First-principles data

h-WO3 (No. 191) by GGA-PBE => arithmetic mean of the Voigt and Reuss shear moduli 115.7 GPa, Young's modulus (Voigt–Reuss–Hill average) 285.3 GPa, elastic stiffness constant C11 377.8 GPa, elastic stiffness constant C12 85.87 GPa, elastic stiffness constant C13 29.91 GPa
perovskite RbMnF3 by GGA-PBE (remark: not the ground state) => arithmetic mean of the Voigt and Reuss shear moduli 27.64 GPa, Young's modulus (Voigt–Reuss–Hill average) 72.04 GPa, elastic stiffness constant C11 99.76 GPa, elastic stiffness constant C12 41.56 GPa, elastic stiffness constant C44 26.71 GPa, largest atomic spin magnetic moment 4.228 μ_B; vs measured: shear modulus = 34.1 GPa (perovskite (cubic), 295 K, Hill average from single-crystal constants, ultrasonic pulse), C11 = 117 GPa (single crystal, 298 K, adiabatic), C12 = 42.1 GPa (single crystal, 298 K, adiabatic), C44 = 30 GPa